r2SCAN meta-GGA run on Au4SnSb3 (Pm-3m), (111) surface, ending in Sb (out of SnSb3) over 3 Au (out of 4 Au) and SnSb3 finished: WF = 4.70 eV
r2SCAN meta-GGA run on CuAl2-type NiTa₂, (110) surface, terminated by Ta over 2 Ni finished: WF = 3.92 eV